Computed values

Mo6/Ru(0001), unreacted with the surface / RPBE (remark: the same calculation in r2SCAN+rVV10 missed its lab check) / energy of the heaped or upright form less the flat-lying form: 0.95 eV
α-cristobalite SiO2(101) surface with a coverage of 4.9 F/nm², etch step (*O)3SiF + ClF3(g) → (*O)2SiF2 + *OClF2 (ClF3 breaking the Si-O back bond), 1.63 nm² cell / r²SCAN+rVV10 (remark: not checked against measurements; other bonds change too) / ΔE (separated reactants → product): 0.25 eV
amorphous InGaZnO4 film surface with an areal OH density of 6.9/nm², reaction [C4H9S]* + Hf(NMe2)4 → NMe2* + [C4H9S]Hf(NMe2)3 (Hf(NMe2)4 = tetrakis(dimethylamido)hafnium) at a full inhibitor layer of butanethiol (bound by BuSH + OH* → C4H9S* + H2O; 5.2 per nm²), 1.16 nm² cell / HSE06-D3(BJ)//r²SCAN+rVV10 (remark: not checked against measurements; one patch of a glass that a learned potential made; the separated products may be too high; the slab has a lower form) / reaction energy between isolated reactants and isolated products: 1.20 eV
baddeleyite-type HfO2, Ru dopant on a Hf site (Ru_{Hf}), in its lowest form at each charge / HSE (remark: the supercell may bias an open shell's anisotropy; not checked against measurements) / dE_f/dε_∥ ((001) biaxial strain, tension positive, charge state -1, EF = E_VBM): 20 meV/% / rate of change of formation energy with axial tensile strain, stress applied along [100] only, charge -1, electron chemical potential at the valence band maximum: -44 meV/%
GaN (gallium nitride), P dopant on a N site (P_{N}), charge +1, spin 1/2, about C1 symmetry, nucleus: Ga with 4 N at 1.92 to 1.97 Å, 4.98 Å from the atom with the most spin / HSE (remark: the isotropic part lacks core polarization) / isotropic hyperfine parameter a(⁶⁹Ga): -26.3 MHz / b(⁶⁹Ga) (axial hf term, A∥ = a + 2b): 4.52 MHz
clean (100) surface of silicon with p(2×2) ordering of buckled dimers, C atom (bonded to 2 C and O) of intact adsorbed acetylacetone (enol), coverage 0.85 per nm² / PBEsol ΔSCF on r²SCAN+rVV10 geometries (remark: not checked against measurements; at best metastable, as a reacted form is lower; less sure, as electrons probably drifted into a level that the hole pulls down) / C 1s BE relative to C coordinated to O and 2 C in acetylacetone vapor (1.25, 1.43 and 1.50 Å from the adjacent heavy atoms): -1.81 eV
gas-phase dissociative electron attachment e⁻ + P(OMe)3 → P(OMe)2⁻ + OCH3 / CCSD(T)//ωB97X-D3(BJ) (remark: not checked against measurements) / thermochemical reaction threshold ΔE(0 K): 3.42 eV
O-vacancy defect in a-In-Ga-Zn-O of metal composition In:Ga:Zn = 2:3:1 (atomic), 174-atom sample no. 7 / r²SCAN + transition-state theory (remark: a learned potential made the glass; not checked against measurements; a lower path may be missing) / log10 of the defect diffusion coefficient in cm²/s for charge state +2 at 100 °C: -21.0 / log10 of the defect diffusion coefficient in cm²/s for charge state +2 at 200 °C: -16.8 / log10 of the defect diffusion coefficient in cm²/s for charge state +2 at 300 °C: -14.1 / log10 of the defect diffusion coefficient in cm²/s for charge state +2 at 400 °C: -12.2
bare NiAl(110), surface Al atom (bonded to 6 Ni and 3 Al, and to S of the adsorbate; 0.1 Å above the adsorbate-free surface's top heavy atom) beside intact adsorbed COS, coverage 1.08 per nm² / RPBE ΔSCF on r²SCAN+rVV10 geometries (remark: its lab check passed, but had no case like this; its calibration, in a metal, may not carry over; at best metastable, as a reacted form is lower) / Al 2p3/2 BE (vs. EF, one-point calibration to experiment): 72.72 eV
gaseous RuO2Cl2, name: dichlorodioxoruthenium / ωB97X-D3(BJ) / q_Hirshfeld(Ru): 0.78 e / Hirshfeld partial charge on each oxygen atom: -0.24 e / Hirshfeld partial charge on each chlorine atom: -0.15 e
the gas-phase reaction BiH2(OMe) → BiH + MeOH / transition-state theory on CCSD(T)//PBE0-D3(BJ) (remark: not checked against measurements; the products need a change of spin) / log10 of the high-pressure-limit rate constant in s⁻¹ at 200 °C: -3.0 / log10 of the high-pressure-limit rate constant in s⁻¹ at 300 °C: -0.1 / log10 of the high-pressure-limit rate constant in s⁻¹ at 400 °C: 1.9
interstitial O at an asymmetric Σ33 GB in bcc Mo, 33.6° (-2 -13 5)/(-3 -3 2), site ranked 37 of 90 from the most stable by a learned potential, 0.72 solute atoms per nm² / r²SCAN (remark: not checked against measurements) / ΔE_seg (reference: solute at its most stable site in bulk Mo, negative = favourable): -1.77 eV
amorphous Al2O3 with 7.2 OH per nm², full inhibitor layer of trichloro(propyl)silane (bound by Si(nPr)Cl3 + H* → SiC3H7Cl2* + HCl), 1.11 nm² cell, 2.7 molecules per nm² / r²SCAN+rVV10 (remark: one patch of a glass that a learned potential made; the slab has a lower form) / slab E_HOMO (vacuum level = 0): -6.84 eV / energy of the slab's lowest empty electronic level with the vacuum level at zero: -2.18 eV
(010)-oriented 180° domain boundary in polar orthorhombic Hf0.5Zr0.5O2, space group Pca2_1, with the tetragonal pattern reversed and the polar layers shifted by half a cell, cations ordered in planes that alternate along c, at +1% biaxial strain across the polar axis / LDA on r²SCAN+rVV10 geometries (remark: not checked against measurements; the cell's two walls differ) / domain wall energy per unit area: 332.1 mJ/m² / barrier for the whole wall to move one step, with oxygen staying in its cation tetrahedron: 307.5 mJ/m²
Al substituting for Co at the coincidence interface of Si-terminated CoSi2(111) with Ti(0001), substituting on the most compressed Co site, one solute atom per 0.86 nm², matched at 7:12 surface cells, rotated by 10.9°, Ti strained by -2.2% and -2.2% / r²SCAN (remark: not checked against measurements; an idealized interface, with no sites tried inside the Ti; the partner has distorted; the host has moments that may be an artifact; the interface was relaxed in a higher electronic state) / segregation energy relative to a substitutional site in bulk CoSi2 (negative = favorable segregation): 0.41 eV
perfect crystal of C11b WSi2, pulled normal to (101) at 0 K with the lateral lattice held and no shear, in its smallest cell, which allows no slip, tension positive / RPBE / σnn(ε = 18%): 38.6 GPa / σnn(ε = 21%): 39.6 GPa / σnn(ε = 24%): 39.6 GPa / σnn(ε = 24.75%): 39.5 GPa / σnn(ε = 25.5%): 39.3 GPa / σnn(ε = 27%): 38.5 GPa